First-principles data

Formula	Symmetry	System	Method	Result
TeSe3O	P1	+2% biaxial strain in the (010) plane	r2SCAN50	computed E$_{gap}$ 4.5 eV
Mg$_3$Y$_3$AuSi$_2$	P$\bar{6}$2m	-	PBEsol	volume per atom 21 A^3/atom